Computed values

At the r2SCAN level, vanadium diphosphide (No. 12) shows a bulk elastic modulus of 160 GPa.
According to r2SCAN+rVV10, C16H12N2 (No. 14) has a m*h,a of 2.8 mₑ, an out-of-plane hole effective mass (⊥ ab) of 11 mₑ and a b-axis hole effective mass of 36 mₑ.
According to r2SCAN, Zr2Ti3Ir (No. 194) has a Ti quadrupolar coupling magnitude of 8.84 MHz and a maximum titanium nuclear quadrupole resonance (NQR) frequency of 1.88 MHz.
At the r2SCAN level, CaLa4Si3O13 (No. 173) shows a r2SCAN Eg w/o SOC of 5.26 eV.
According to r2SCAN, Ti4SnC2S (No. 187) has an unscreened free-carrier plasma energy ħω_p of 3.18 eV, a smallest eigenvalue of the unscreened plasma frequency tensor of 2.40 eV, an energy of the lowest-lying plasmon of 20.33 eV, a percentage of solar radiation absorbed by an opaque slab of 47 %, a T_vis of a 10 nm film of 28 % and a spectral extent of optical hyperbolicity of 0.00 eV.
At the r2SCAN+rVV10 shifted to the HSE06 gap level, C22H10Br2F4 (No. 2) shows a calculated offset of the absorption onset above the band gap of 0.00 eV, an E_onset (direct absorption, α = 10/μm) of 3.20 eV, a direct-transition absorption coefficient α(589 nm) of 0.00 per μm and an ideal solar cell efficiency for a 0.5 μm thick absorber with direct absorption only of 2.4 %.
At the r2SCAN level, Th3AuC (No. 63) shows a 450 nm reflectance of 56 %, a 550 nm reflectance of 59 %, a 633 nm reflectance of 65 % and a 650 nm reflectance of 66 %.
According to r2SCAN, K2Ni2ZrS4 (No. 2) has an atomic volume of 20 Å³ per atom.
According to r2SCAN, TlCoPaS3 (Cmcm) has a Co magnetic moment of 1.71 Bohr magnetons and a Pa magnetic moment of -0.55 Bohr magnetons.
At the r2SCAN level, Fe5Pd6Pt (No. 71) shows a plasma frequency of 5.03 eV, a √⟨v_F²⟩ of 4.79 ×10⁵ m/s, a resistivity–mean free path product (ρλ) of 12.9 ×10⁻¹⁶ Ω m², a ħω_p,min of 4.92 eV, an ωp,max of 5.15 eV and a figure of merit ρλ along the optimal transport axis of 10.7 ×10⁻¹⁶ Ω m².
According to r2SCAN+rVV10, C10H7F3N2O2S (No. 2) has a sulfur electric field gradient (Vzz) of -2.50 ×10²¹ V/m², a (Vxx − Vyy)/Vzz at the S site of 0.94, a S quadrupolar coupling magnitude of 4.20 MHz and a maximum sulfur nuclear quadrupole resonance (NQR) frequency of 2.39 MHz.
At the r2SCAN+rVV10 level, AuSn4As3 (No. 160) shows a mass per unit volume of 6.16 g/cm3.
According to r2SCAN+rVV10, MgSnBr4 (No. 10) has an E_f of -1.2 eV atom⁻¹.
At the r2SCAN level, Ti3NbZn4 (No. 47) shows an average Bader charge of Ti of 1.09 e, an average Bader charge of Nb of 0.54 e and an average Bader charge of Zn of -0.95 e.
At the r2SCAN level, Ga-1212 (Sr2PrCu2GaO7) shows a total magnetic moment μ_tot excluding 4f electrons of 0.00 μB per formula unit.
According to r2SCAN, Ag6Ga (No. 148) has an interband contribution to ε2 at 3 eV of 5.0 and an interband contribution to ε2 at 5 eV of 4.1.
According to HSE06, C11H15N3O3S (No. 2) has a calculated lowest direct bandgap of 4.24 eV and a bandgap calculated with spin–orbit coupling (SOC) of 4.06 eV.
According to r2SCAN shifted to the HSE06 gap, calcium pyrotantalate (No. 12) has an E_onset (direct absorption, α = 1/μm) of 6.44 eV, a calculated offset of the absorption onset above the band gap of 0.15 eV, an E_onset (direct absorption, α = 10/μm) of 6.47 eV, a direct-transition absorption coefficient α(589 nm) of 0.00 per μm and an ideal solar cell efficiency for a 0.5 μm thick absorber with direct absorption only of 0.0 %.
At the r2SCAN level, TiIr2Al8 (No. 71) shows a shear modulus of 89.8 GPa, an E of 223 GPa, a transverse contraction ratio of 0.24, a mass per unit volume of 6.38 g/cm3, a bulk modulus of 141 GPa and a universal anisotropy index A^U of 0.27.
At the r2SCAN level, Y3ZnAl3Sn2 (P-62m) shows an average Bader volume per Y atom of 16.9 Å^3, an average Bader volume per Zn atom of 22.3 Å^3, an average Bader volume per Al atom of 18.5 Å^3 and an average Bader volume per Sn atom of 35.4 Å^3.
According to r2SCAN, Y2CuAu3Ge4 (No. 115) has an average imaginary part of the interband relative permittivity (800–2500 nm) of 31.
At the r2SCAN level, Y3In11 (No. 71) shows an Y 4d PDOS per atom integrated over occupied states of 2.1, a DOS-weighted average of E − EF over occupied Y 4d states of -2.11 eV, an In 5s PDOS per atom integrated over occupied states of 1.1, a DOS-weighted average of E − EF over occupied In 5s states of -5.74 eV, an In 5p PDOS per atom integrated over occupied states of 2.0 and a DOS-weighted average of E − EF over occupied In 5p states of -3.51 eV.
According to r2SCAN, La3Ir2Sn4 (No. 12) has an elastic tensor component C46 of 4.6 GPa.
According to r2SCAN, SnNb2F11 (Ibam) has an average Bader volume per Sn atom of 18.1 Å^3, an average Bader volume per Nb atom of 9.4 Å^3 and an average Bader volume per F atom of 14.6 Å^3.